DFT results

r²SCAN predicts that a Zn atom (bonded to 4 O at 1.89 to 2.16 Å) in reduced-density amorphous InGaZnO<sub>4</sub> (ρ = 5.53 g cm⁻³) (defect-free, quenched sample 4) (remark: such values missed their lab check; a learned potential made the glass) has an electric quadrupole interaction constant C_Q(⁶⁷Zn) of 39.2 MHz and an asymmetry parameter of the nuclear quadrupole interaction of 0.21.